Simulation summary

Crystal, Space group, Case, Functional, Remark, Result
gas-phase dissociative ionization e⁻ + Si(O)HMe → SiHMe⁺ + O + 2 e⁻, -, -, r2SCAN-D4//ωB97X-D3(BJ), not checked against measurements, "Eth (thermochemical, 0 K) 14.71 eV"
F-for-Te substitution in a freestanding 2H-phase WTe2 monolayer, -, -, dielectric-dependent range-separated hybrid r2SCAN, such values missed their lab check, (+1/0) thermodynamic transition level above the valence band edge 0.86 eV; (+1/0) thermodynamic transition level below the conduction band edge 1.04 eV; ε(+1/0) vs. vacuum -4.34 eV; (0/-1) thermodynamic transition level above the valence band edge 1.51 eV; (0/-1) thermodynamic transition level below the conduction band edge 0.39 eV; ε(0/-1) vs. vacuum -3.69 eV
MgCu2-type HfMo2, -, r2SCAN structure, DFT-PBEsol, -, vF (Fermi-surface average) 6.17 ×10⁵ m/s
"HfO2(-111) (monoclinic, hydroxylated, 2.3 terminal OH nm⁻² + 2.3 bridging OH nm⁻²)", -, "C atom (in C6H17HfN2; bonded to 3 H and C; one of 2 alike) of the adsorbed product of the step O-Hf(NEtMe)3* → O-HfH(NEtMe)2* + MeN=CHMe (earlier: Hf(NEtMe)4 binds at O-H and loses NEtMe as HNEtMe), coverage 0.76 per nm²", PBEsol ΔSCF on r2SCAN+rVV10 geometries, not checked against measurements; the product may have lower forms, C 1s binding energy shift relative to C bonded to 3 H and one C in gas-phase Hf(NEtMe)4 -0.14 eV
dissociation of adsorbed MoO(OH)I2 into adsorbed MoO2I2 and H on Mo(321), -, -, RPBE//rev-vdW-DF2, this method puts whole depositions too far uphill; a bond is so stretched that an adsorbate may be little more than its pieces, reaction energy for separately adsorbed reactants and products -0.56 eV
α-cristobalite SiO2(101) with 4.9 single silanols per nm², -, "etch step (*O)3ZrF + HF(g) + H2O(g) → (*O)2ZrF2···*OH + H2O(g) (HF adding across the Zr-O back bond, with H2O as the proton's relay; Zr in place of the reacting Si atom), 1.63 nm² cell", rev-vdW-DF2//r2SCAN+rVV10, not checked against measurements, ΔE_rxn with reactants and products at infinite separation -0.88 eV; net energy change from separated reactants to separated products at the best site located -1.26 eV; energy of reaction from infinitely separated reactants to surface-bound products prior to desorption -1.68 eV
reaction W(N(CH3)2)* + H* → W* + HN(CH3)2* on W(110), -, -, rev-vdW-DF2, "the saddle is only one stage's, and another may be higher; DFT didn't follow the whole path", "W–N distance in the transition state, breaking bond 2.80 Å; N···H distance in the TS geometry (bond making) 1.04 Å; magnitude of the TS imaginary frequency with the slab atoms held fixed 159 cm⁻¹; transition-state net Bader charge of the adsorbate -0.11 e; ZPE difference between transition state and initial state 0.13 eV"
polar o-Hf0.5Zr0.5O2 with 3.12% of the cations replaced by Ca and 1.56% of the O sites left vacant as compensation, -, "(001) film at +2% biaxial strain, one quasi-random Zr16Hf15CaO63 cell, lowest unconstrained path found for polarization reversal in 32 formula units", HSE06 on r2SCAN+rVV10 geometries, not checked against measurements; the path passes a structure below both polar states; its saddle is one of uniform reversal, ferroelectric switching barrier 7.8 meV per formula unit
bare C54-TiSi2(001), -, "reaction HfCpCl3 → Hf(C5H5)Cl2* + Cl* (HfCpCl3 = trichloro(cyclopentadienyl)hafnium), 1.57 nm² cell, gas at 10 Pa", transition-state theory on r2SCAN+rVV10, this method missed its lab check on sticking probabilities; an upper limit; no saddle was found; the slab has a lower form, log10 of the reaction probability at 250 °C 0.0
non-crystalline SiCN hydrogenated to 39 at.% H (cell formula Si36N22C28H54), -, "reaction Si-H + CH3OH → Si-OCH3 + H2 of one molecule with one Si-H bond, at one 1.5 Å bond picked as typical, with the attacked Si bonded to 1 H, 1 N and 2 C, and the leaving H to 1 Si", PBE0-D3(BJ) on r2SCAN+rVV10 geometries, the same calculation in r2SCAN+rVV10 missed its lab check on reaction energies; the glass is a bond-switching model, "ΔE_rxn (vs. free molecule + empty glass, by-product removed to the gas phase, negative = favourable) -0.97 eV"
clean Cu(111) surface, -, "RuO4 adsorbed on a full inhibitor layer of pyrrole (bound by pyrrole → C4H4N* + ½ H2; 4.0 per nm²), 1.48 nm² cell", rev-vdW-DF2//r2SCAN+rVV10, not checked against measurements, molecular adsorption energy (negative if bound) -2.30 eV
wurtzite GaN co-doped with Zn (8.33% of cation sites) and Ta (4.17% of cation sites), -, "stress-free, one quasi-random Ga42Zn4Ta2N48 cell", DFT-HSE06, not checked against measurements, k_t² 1.9 %
GaF3(01-12) (5-fold-coordinated site), -, "reaction Ga* + 3 F* + Ga(NMe2)3(g) → Ga vacancy + GaF2(NMe2)(g) + GaF(NMe2)2(g) at a top Ga atom (originally bonded to 5 F), 2.01 nm² cell", HSE06-D3(BJ)//r2SCAN+rVV10, r2SCAN+rVV10 missed its lab check on which materials etch, overall reaction energy per atom removed 3.74 eV
GaInO4Zn, R3m, "Si on the Zn site (Si_Zn), ordered model, charge +2, no free-carrier scattering, 1e20 defects/cm³", r2SCAN + T-matrix and Boltzmann transport, "this method missed its lab check on dopants that give free carriers; the defect's scattering is probably a little low; the real, disordered material conducts heat much less well", average defect scattering rate of 0.5 THz phonons from the force-constant difference alone 0.12 ns⁻¹; average defect scattering rate of 1 THz phonons from the force-constant difference alone 2.5 ns⁻¹; average defect scattering rate of 1.5 THz phonons from the force-constant difference alone 26 ns⁻¹; average defect scattering rate of 2 THz phonons from the force-constant difference alone 160 ns⁻¹; average defect scattering rate of 3 THz phonons from the force-constant difference alone 64 ns⁻¹; average defect scattering rate of 4 THz phonons from the force-constant difference alone 83 ns⁻¹
reaction CH2NH* → CH2N* + H* on Si-terminated ZrSi2(021) (axes c < a < b), -, -, optB88-vdW//rev-vdW-DF2, the same calculation in rev-vdW-DF2 missed its lab check, "activation energy from the adsorbed reactant 1.15 eV; Ea,app (from the gas-phase reactant) -0.76 eV"
Si on the Cu site at the (112)[1-10] symmetric tilt grain boundary of θ-CuAl2, -, 1.21 solute atoms per nm², r2SCAN + Landauer transport, this method missed its lab check on pure metals' clean boundaries; may include another fault beside the boundary; a lower structure may exist; the solute hardly binds there; the solute's site lies off the boundary plane; may not be converged, excess specific resistance relative to the clean boundary 0.067 fΩ m²; area-specific resistance 0.655 fΩ m²; R̄ 39.5 %; Landauer conductance per unit area 0.6024 ×10¹⁵ S/m²